First-principles data

[HSE06 hybrid DFT] baddeleyite (ZrO2), fluorine-yttrium pair (F_O–Y_Zr), charge -1, spin 1/2, on the O site with 3 Zr at a mean 2.09 Å, about C1 symmetry, nucleus: Zr with 6 O at 2.09 to 2.30 Å and 1 F at 2.18 Å, with the most spin (remark: hardly checked against measurements for such a metal; the orbital term is left out, and may be large; the isotropic part lacks core polarization): Zr-91 spin-dipolar hyperfine constant A_dip (A∥ = A_iso + 2A_dip) = -11.0 MHz
[HSE06 hybrid DFT] alpha-Al2O3 (space group R-3c), Ca on Al's site next to Zr on Al's site, charge -1, spin 1/2, about C3 symmetry, nucleus: Zr with 6 O at 2.07 to 2.14 Å, part of the defect and with the most spin (remark: hardly checked against measurements for such a metal; the orbital term is left out, and may be large; the isotropic part lacks core polarization): Zr-91 spin-dipolar hyperfine constant A_dip (A∥ = A_iso + 2A_dip) = -20.5 MHz
[r2SCAN on HSE06 geometries] ordered Hf0.5Zr0.5O2 (space group Pc), nitrogen-strontium pair (N_O–Sr_Hf), polar orthorhombic phase, Hf and Zr in alternate (001) planes, charge +2, spin 1/2, on the O site with 2 Hf and 1 Zr at a mean 2.11 Å, about C1 symmetry, nucleus: Zr with 7 O at 2.05 to 2.44 Å, 3.3 Å from the atom with the most spin (remark: the isotropic part lacks core polarization; in a test radical the isotropic part was over 25% off the all-electron value): Zr-91 spin-dipolar hyperfine constant A_dip (A∥ = A_iso + 2A_dip) = -2.15 MHz
[HSE06 hybrid DFT] alpha-quartz SiO2 (space group P3_221), boron-zirconium pair (B_Si–Zr_Si), charge 0, spin 1/2, about C1 symmetry, nucleus: Zr with 5 O at 1.91 to 2.84 Å, part of the defect, 2.06 Å from the atom with the most spin (remark: the isotropic part lacks core polarization): Zr-91 spin-dipolar hyperfine constant A_dip (A∥ = A_iso + 2A_dip) = -5.16 MHz
[HSE06 hybrid DFT] cubic Y2O3 (space group Ia-3), zirconium-vacancy pair (Zr_Y–V_O), charge 0, spin 1/2, on the Y site with 6 O at a mean 2.28 Å, about C1 symmetry, nucleus: Zr with 5 O at 2.08 to 2.32 Å, part of the defect and with the most spin (remark: the isotropic part lacks core polarization): Zr-91 spin-dipolar hyperfine constant A_dip (A∥ = A_iso + 2A_dip) = -6.98 MHz
[PBEsol on HSE06 geometries] ZrSiO4 (space group I41/amd), N on O's site next to a vacancy of O, charge +2, spin 1/2, about Cs symmetry, nucleus: Zr with 6 O at 2.01 to 2.22 Å and 1 N at 2.28 Å, 2.28 Å from the atom with the most spin (remark: the isotropic part lacks core polarization): Zr-91 spin-dipolar hyperfine constant A_dip (A∥ = A_iso + 2A_dip) = 0.60 MHz
[HSE06 hybrid DFT] A-La2O3, aluminum-zirconium pair (Al_La–Zr_La), charge 0, spin 1/2, about Cs symmetry, nucleus: Zr with 5 O at 2.05 to 2.34 Å and 1 Al at 3.12 Å, part of the defect and with the most spin (remark: hardly checked against measurements for such a metal; this charge is never the stable one; the orbital term is left out, and may be large; the isotropic part lacks core polarization): Zr-91 spin-dipolar hyperfine constant A_dip (A∥ = A_iso + 2A_dip) = -4.82 MHz
[HSE06 hybrid DFT] 2H-AlN, hafnium-zirconium pair (Hf_Al–Zr_Al), charge 0, spin 1, about Cs symmetry, nucleus: Zr with 5 N at 2.09 to 2.79 Å, part of the defect and with the most spin (remark: hardly checked against measurements for such a metal; the ground state is unsure; the orbital term is left out, and may be large; the isotropic part lacks core polarization): Zr-91 spin-dipolar hyperfine constant A_dip (A∥ = A_iso + 2A_dip) = -7.91 MHz